Computed values

Fe2Co3, (0001) film, about 8 Å thick ({111} on the underlying cubic axes)
functional: PBEsol+SOC
net spin moment: 2.1 μB per atom

InNbO$_{3}$, 2D slab
functional: HISS
calculated widest DOS gap near the Fermi level E$_{F}$: 3.561 eV
calculated highest occupied to lowest unoccupied eigenvalue gap: 3.561 eV

Nb$_{2}$W$_{2}$Mo (space group Fmm2), (010) face, 6.8 Å thick film
functional: DFT (PBEsol)
surface energy: 3.1 J/m²

W$_{2}$Mo$_{3}$S$_{9}$Se (space group Cm), 2D slab, 1-layer
functional: PET-OMat-S+D3(BJ) (machine-learned potential)
cleavage energy E$_{cl}$: 0.5 J/m²

CaScAu4Al2 (space group R-3m), Sn substituting for Al, 1 in 8
functional: DFT (r2SCAN)
electronic DOS in a window of about ±0.4 eV centered on the Fermi energy: 0.370 states/eV per atom

TaVB4 (space group P6/mmm), (11-20) surface, 7.6 Å film
functional: DFT (PBEsol)
surface energy: 3.1 J/m²

GaSn$_{2}$Sb (space group I$\bar{4}$2d), (110) face, 11.2 Å thick film
functional: DFT (r2SCAN)
electronic DOS in a window of about ±0.2 eV centered on the Fermi energy: 0.126 states/eV per atom

V$_{2}$AlC (space group R3m)
functional: DFT (r2SCAN)
length of lattice vector a: 2.882 Å
unit-cell parameter c: 19.75 Å
ρ: 4.941 g/cc
avg. NN distance r$_{NN}$: 2.186 Å
shortest interatomic distance: 2.005 Å
lab value: V2AlC (P63/mmc): density 4.81 g/cm³ (polycrystal)

YSeO$_{3}$F (space group P2$_{1}$/m), (010) face, 10.5 Å thick film
functional: DFT (r2SCAN)
ionization energy: 6.9 eV

Ni$_{3}$PtAg$_{5}$ (space group Imm2)
functional: DFT (r2SCAN)
mean interatomic distance between platinum and its 12 nearest neighbouring atoms: 2.742 Å

Rb2LaNb2O7Cl (space group P4/mmm)
functional: hybrid DFT (HSE06)
calculated widest DOS gap near the Fermi level E$_{F}$: 2.930 eV
calculated highest occupied to lowest unoccupied eigenvalue gap: 2.930 eV

RbLiRhF$_{6}$ (space group P312), (11$\bar{2}$0) face, 7.9 Å thick film
functional: r²SCAN+rVV10
net spin moment: 0.1 μB per atom

Cs$_{2}$CuAuCl$_{2}$Br$_{4}$ (space group I4/mmm), (100) face, 7.5 Å thick film
functional: DFT (PBEsol)
ionization energy: 6.1 eV

Al$_{4}$P$_{2}$AsSb (space group I$\bar{4}$), neutral vacant P site (Vac$_{P}$) (site 1 of 2), 40 atoms/cell
functional: hybrid DFT (HSE06)
calculated widest DOS gap near the Fermi level E$_{F}$: 0.605 eV
calculated highest occupied to lowest unoccupied eigenvalue gap: 0.189 eV
total spin moment per cell: 1 Bohr magnetons
maximum local spin moment: 0.038 Bohr magnetons

Cd2Hg3Te5 (space group Imm2), (100) surface, 9.2 Å film
functional: DFT (PBEsol)
surface energy: 0.2 J/m²

Y$_{4}$CNSe$_{2}$ (space group P2/m), S on the N site (S$_{N}$), 1 of 4 replaced
functional: DFT (LDA)
remark: doubtful: it includes the strain energy of another functional's geometry
substitution energy E$_{sub}$: -0.5 eV

Y3IrPd2Al3 (space group P31m), Au substituting for Pd, 1 in 6
functional: optB88-vdW
remark: doubtful: the average over energy may be far from the value at the Fermi level itself, and can even change the other way
electronic DOS in a window of about ±0.4 eV centered on the Fermi energy: 0.700 states/eV per atom

Cu$_{2}$GeS$_{2}$Te (space group Imm2), (100) face, 3.9 Å thick film
functional: hybrid DFT (HSE06)
conduction band minimum below the vacuum level: 4.0 eV

InGa2As3 (space group Pmm2), neutral Ga-on-In antisite, 24-atom cell
functional: DFT (r2SCAN)
mean outward displacement of first-shell atoms from the defect site: -0.131 Å
largest displacement of a host atom: 0.136 Å

SrPb$_{2}$C$_{3}$O$_{9}$ (space group C2)
functional: DFT (r2SCAN)
effective mass of electrons: 1.15 m0

U$_{2}$Fe$_{2}$Sn (space group P4/mbm), In on the Sn site (In$_{Sn}$), In doping level: 25%
functional: DFT (r2SCAN)
length of lattice vector a: 7.258 Å
unit-cell parameter c: 3.309 Å
average of the 14 shortest interatomic distances from the doping site: 3.100 Å
relative variation of the volume per atom: -0.073 %

ordered LaAs$_{0.8}$Sb$_{0.2}$ (space group C2/m)
functional: MACE-MPA-0 (machine-learned potential)
volume: 31 Å3/atom

Pt$_{8}$In (space group I4/mmm), (001) face, 5.9 Å thick film
functional: PET-MAD-S 1.6 (machine-learned potential)
surface energy: 1.9 J/m²

Sr$_{2}$Mg$_{4}$Sn$_{3}$Ge (space group C222), As on the Sn site (As$_{Sn}$) (4-fold site), 1 of 9 replaced
functional: DFT (r2SCAN)
remark: doubtful: it includes the strain energy of another functional's geometry
substitution energy E$_{sub}$: -0.9 eV

LaZrNi2Ge2 (space group P-3m1), (11-20) surface, 4.2 Å film
functional: rev-vdW-DF2
electron work function: 3.9 eV

TaWMo$_{2}$ (space group P4/mmm)
functional: EAM (force field)
Voigt–Reuss–Hill shear modulus: 111.7 GPa
Hill Young's modulus E$_{H}$: 293.0 GPa
C11: 399.4 GPa
C12: 187.6 GPa
C13: 188.1 GPa
C33: 401.1 GPa

ScPt$_{2}$Zn (space group P6$_{3}$/mmc), (11$\bar{2}$0) face, 10.6 Å thick film
functional: DFT (PBEsol)
calculated bandgap energy: 0.0 eV

HfV$_{6}$Sn$_{6}$ (space group P6/mmm)
functional: DFT (r2SCAN)
volume: 18 Å3/atom

Ba2RuO2Se2 (space group C2/m), (010) surface, 8.0 Å film
functional: hybrid DFT (HSE06)
conduction band minimum below the vacuum level: 2.8 eV

Zn$_{3}$AsCl$_{3}$ (space group Pm)
functional: evGW@r²SCAN
calculated widest DOS gap near the Fermi level E$_{F}$: 3.004 eV
calculated highest occupied to lowest unoccupied eigenvalue gap: 3.004 eV

ordered Sn$_{0.5}$Si$_{0.125}$Ge$_{0.375}$ (space group Pmm2), neutral vacant Sn site (Vac$_{Sn}$) (site 4 of 4), 32 atoms/cell
functional: DFT (PBEsol)
electronic DOS in a window of about ±0.4 eV centered on the Fermi energy: 0.237 states/eV per atom

BaAgF$_{5}$ (space group P$\bar{1}$), neutral vacant F site (Vac$_{F}$) (site 3 of 5), 28 atoms/cell
functional: HSEsol
total spin moment per cell: 1 Bohr magnetons